Simulation summary

- near-interface oxygen interstitial in a-HfO2/ML-WS2, 0.1 Å into the monolayer WS2 from interface 1, bonded to 1 S at charge 0, bonded to 1 H + 1 Hf at charge -2, Fermi level at the VBM of monolayer WS2, against O2 molecules: HSE06+D3(BJ) (remark: one site in one model; not checked against measurements) defect formation energy in charge state 0 -0.70 eV, defect formation energy in charge state -1 1.26 eV
- adsorbate-free β-Si3N4(0001) surface, band of the rock of CH3 bonded to C (mixed with the rock of CH3 bonded to N; rock of CH2 bonded to C and N; the highest in wavenumber of 3 such; 2 modes per cell) at the reacting site after the step Hf(NEtMe)4 → Hf(NEtMe)3* + NEtMe*, 1.5 nm² per periodic cell: DFT (PBEsol) (remark: not checked against measurements; the product may have lower forms; rough, from few k-points) integrated IR absorption intensity per cell, summed over both in-plane polarisations 130 km/mol
- diamond cubic Si, defect pair of a manganese interstitial and a gallium substitutional, charge +1, spin 5/2, about C3v symmetry, nucleus: Si with 4 Si at 2.34 to 2.42 Å and 1 Mn at 2.52 Å, 2.52 Å from the atom with the most spin, mean of 3 alike: PBEsol on HSE06 geometries (remark: the isotropic part lacks core polarization) isotropic HFCC of ²⁹Si 3.09 MHz, axial component b of the ²⁹Si hyperfine tensor (A∥ = a + 2b) 1.02 MHz
- 1T-HfS2, sulfur-site bismuth, growth conditions chosen to minimise the dopant's formation energy, chemical potentials of 0 eV (Bi) and -1.85 eV (S) referenced to the elements: r²SCAN+rVV10 with HSE06 band edges (remark: not converged with the cell's size; an unsure finite-size correction; not checked against measurements) charge-state +5 formation energy (E_F at the VB maximum) -1.66 eV
- wurtzite AlN, aluminum-site tungsten, net charge -1, S = 2 spin state, roughly Cs-symmetric: hybrid DFT (HSE06) (remark: sensitive to the k-mesh) spin population summed over all Al atoms 0.61 electrons, spin population summed over all N atoms 0.90 electrons, spin population summed over all W atoms 2.50 electrons
- As1 B1 (space group F-43m), Be_i at the 30° B-core Shockley partial, Burgers vector 1/6⟨112⟩, line along ⟨110⟩, glide plane (111), core structure: glide set, with its core atoms paired along the line, one defect per 13.5 Å of line: HSE06 on r²SCAN geometries (remark: the same calculation in r2SCAN missed its lab check in Si) dislocation binding energy for a Fermi level 0.12 eV above the valence band maximum, positive if attractive 0.98 eV, dislocation binding energy for a Fermi level 1.16 eV above the valence band maximum, positive if attractive 3.06 eV
- bare (100) face of TiN, O atom (bonded to C and Si, and to Ti of the surface; O-C 1.43 Å, O-Si 1.70 Å, O-surface Ti 2.21 Å) of intact adsorbed Si(OEt)4, coverage 0.86 × 10¹⁴ cm⁻²: RPBE ΔSCF on r²SCAN+rVV10 geometries (remark: its lab check passed, but had no case like this; the hole is probably overscreened in this small cell) BE(O 1s) relative to the Fermi edge with single-line experimental calibration 533.34 eV
- Ge(001) surface with a 2×1 surface unit cell and Cl termination, reaction SiH2(g) + Cl* → SiH2Cl* (insertion in a surface bond) at a surface Sn atom next to Ge, in-plane supercell area 2.56 nm²: transition-state theory on ωB97M-V//r²SCAN+rVV10 with a CCSD(T) cluster correction (remark: not checked against measurements; a lower path may exist) log10 of the surface reaction rate constant in s⁻¹, starting from the adsorbed state, at 300 °C 10.8, log10 of the surface reaction rate constant in s⁻¹, starting from the adsorbed state, at 400 °C 11.0, log10 of the surface reaction rate constant in s⁻¹, starting from the adsorbed state, at 500 °C 11.1
- non-crystalline In–Ga–Zn oxide with [In]:[Ga]:[Zn] = 1:2:1, O atom (neighbours Ga at 1.86 Å (which has 4 O), Ga at 1.86 Å (5 O), In at 2.25 Å (6 O)), no defects, quench #7: DFT (r2SCAN) (remark: not checked against measurements; a learned potential made the glass) initial-state O 1s core-level binding energy shift relative to the O average in the defect-free film -0.21 eV
- hexagonal La2O3 (space group P-3m1), Fe on La's site, charge +1, spin 3, about Cs symmetry, nucleus: La with 7 O at 2.33 to 2.71 Å, 3.38 Å from the atom with the most spin: hybrid DFT (HSE06) (remark: hardly checked against measurements for such a metal; the isotropic part lacks core polarization) eigenvalue of the ¹³⁹La hyperfine interaction tensor with the smallest absolute value 3.87 MHz, middle eigenvalue of the ¹³⁹La hyperfine interaction tensor (ordered by absolute value) 3.99 MHz, lanthanum-139 principal hyperfine constant A_zz (largest in magnitude) 5.63 MHz
- protolytic elimination of H2 from SiHI2OH + H2O to form SiI2(OH)2 in the gas phase: r²SCAN-D4//ωB97X-D3(BJ) (remark: the same calculation in ωB97M-V missed its lab check on activation energies) enthalpy barrier at 298 K with respect to the free reactants on the singlet potential energy surface 113.4 kJ/mol
- a free-standing (001) film of 6 cation layers cut from monoclinic (P21/c) Hf0.5Zr0.5O2, Hf and Zr in alternate planes, 2×1 cell, bare, doped with 1 Sr for Hf and 1 O vacancy per 53 Å² cell, dopants in the middle layers: r²SCAN+rVV10 (remark: not checked against measurements) mean effective coordination number (ECoN) of Sr 6.5, average bond length around strontium 2.456 angstrom, average net Bader charge per Sr atom 1.60 e, smallest separation between strontium and a vacant oxygen site 2.48 angstrom, average change in the vectors between bonded atoms far from any dopant 0.14 angstrom
- C1 Mo1 (space group P-6m2), F at a vacancy trap on the Mo sublattice, F adjacent to 5 Mo and 4 C, with off-site displacement of host C: DFT (r2SCAN) (remark: rough, from a coarse k-mesh) relaxation volume 1.4 Å³
- clean InN (10-10), reaction CBr4(g) → CBr3* + Br* (dissociative adsorption; CBr3 goes to the In atom and Br to the N atom) at two bonded surface atoms (bare In and bare N), in-plane supercell area 1.61 nm²: transition-state theory on RPBE//r²SCAN+rVV10 (remark: r2SCAN+rVV10 missed its lab check on barriers) log₁₀ of the rate of crossing the barrier from the gas, per free site, in s⁻¹, at p = 1 Torr and T = 400 °C -3.2, log₁₀ of the rate of crossing the barrier from the gas, per free site, in s⁻¹, at p = 1 Torr and T = 550 °C -2.3, log₁₀ of the rate of crossing the barrier from the gas, per free site, in s⁻¹, at p = 1 Torr and T = 700 °C -1.7
- clean InAs (110), reaction InCl(g) → InCl* (adsorption of a growth species), in-plane supercell area 1.57 nm²: RPBE//r²SCAN+rVV10 (remark: not checked against measurements) reaction energy for adsorption (negative if exothermic) -0.53 eV
- H transfer to the surface (SiH3Cl* → SiH2Cl* + H*) on the Si-terminated NbSi2(10-12) slab with a preadsorbed I layer of 5.2 atoms nm⁻², slab cell with a surface area of 1.53 nm²: RPBE//rev-vdW-DF2 (remark: the saddle has no imaginary mode on a rigid slab; the layer rearranges into a higher form than its reference, and a lower one may exist; getting through the layer probably has a higher barrier; the reactant is unbound in this method, so this means little) activation energy from the adsorbed reactant 0.26 eV
- B1 N1 (space group F-43m), defect pair of boron-site magnesium and nitrogen-site carbon, charge -1, spin 1/2, about C3v symmetry, nucleus: B with 1 C at 1.54 Å and 3 N at 1.57 to 1.58 Å, 1.54 Å from the atom with the most spin, mean of 3 alike: hybrid DFT (HSE06) C_Q(¹¹B) -1.42 MHz, η 0.02, spin density integrated over the atom's Voronoi cell 0.002 electrons, spin-up minus spin-down s occupation in the atom's PAW sphere -0.005 electrons, local p-channel spin population (PAW-sphere projection) -0.013 electrons
- 4H-SiC, defect pair of carbon-site sulfur and carbon-site boron, 4H polytype, charge 0, spin 1/2, on the hexagonal site of C and the quasi-cubic site of C, about C1 symmetry, nucleus: C with 4 Si at 1.88 to 1.89 Å, 3.56 Å from the atom with the most spin: r²SCAN on HSE06 geometries (remark: probably depends on the cell's size) spin density integrated over the atom's Voronoi cell 0.005 electrons
- zinc-blende GaAs (space group F-43m), defect pair of a gallium-site vacancy and an arsenic antisite on the gallium site, charge 0, spin 1/2, about C1 symmetry, nucleus: As with 4 As at 2.48 Å, part of the defect, 4.67 Å from the atom with the most spin: hybrid DFT (HSE06) (remark: probably depends on the cell's size; rough, as it's sensitive to the k-mesh; the isotropic part lacks core polarization; in a test radical the isotropic part was over 25% off the all-electron value) ⁷⁵As isotropic hfcc -9.51 MHz, axial hyperfine interaction parameter b for ⁷⁵As (where A∥ = a + 2b) 0.28 MHz
- the reaction AlH3(N(CH3)3)* → AlH3* + N(CH3)3* on Al-terminated Al3Ta(110) precovered with 7.2 Br per nm², 1.4 nm² cell: harmonic transition-state theory on optB88-vdW//rev-vdW-DF2 (remark: the same calculation in rev-vdW-DF2 missed its lab check on clean surfaces' barriers; the surface itself rearranges; the layer has a lower arrangement that the search missed; may include a further rebuilding of the surface; the saddle is mainly another motion than the bond's breaking; may be too fast, as any rise to the separated fragments isn't counted) decadic logarithm of the forward rate coefficient in s⁻¹ at 200 °C 4.3, decadic logarithm of the forward rate coefficient in s⁻¹ at 300 °C 5.8, decadic logarithm of the forward rate coefficient in s⁻¹ at 400 °C 6.8
- an O vacancy with added H near the interface of amorphous HfO2 on amorphous Al2O3, 0.1 Å into the amorphous Al2O3 from interface 1: DFT (r2SCAN) (remark: one site in one model; the defect moves or rebonds away from this site; a lower structure may be missing; the passivant doesn't stay bonded at the defect; its depth differs with its charge; not checked against measurements) ΔE_pass relative to H2 molecules, E_F at mid-gap of a-HfO2 (negative = exothermic) 0.08 eV
- AlInS2Se monolayer of the α-In2Se3 structure type, stacked S-Al-Se-In-S upward from the bottom, relative to the polar form with its fourfold metal at the bottom, AbCaB form (both metals sixfold, middle anion centred), own relaxed lattice: DFT (LDA) (remark: not checked against measurements) total-energy difference E − E(polar) -99.03 meV per 5-atom cell
- fluorinated anatase TiO2(101), with 5.2 terminal F and 5.2 bridging F per nm², recoil ejection of F from the surface, kick along the outward normal to the F atom, which has 1 F-Ti bond to the surface and is outermost, 1.16 nm² cell at 0 K, one trajectory after a recoil of 6.392 eV: r²SCAN molecular dynamics net upward shift of the fluorine atom 7.02 fs into the trajectory 0.53 angstrom, net upward shift of the fluorine atom 15.72 fs into the trajectory 1.06 angstrom, net upward shift of the fluorine atom 27.25 fs into the trajectory 1.58 angstrom, net upward shift of the fluorine atom 39.7 fs into the trajectory 2.02 angstrom, net upward shift of the fluorine atom 57.43 fs into the trajectory 2.53 angstrom
- H_i in a-Sn-Zn-O (Sn:Zn = 1:2), average of 3 sites surrounded by 3 Zn, Fermi energy at the CBM, chemical potential from ½H2: hybrid DFT (HSE06) (remark: a learned potential made the glass; not checked against measurements; some of its traps are shallow in r2SCAN, and may ionise in a larger cell) defect formation energy for q = -1, with only the hydride counted at q = -1 1.08 eV